First-principles data

Formula & Space group & Functional & Result \\
\hline
La3Y3Li3Mg2Al & Imm2 & MACE-MPA-0 (machine-learned potential) & V/N 27.8 Å3/atom \\
HfTiP & P-62m & r2SCAN & density of states N(E) averaged over approximately E$_{F}$ ± 0.2 eV 0.868 states/eV per atom \\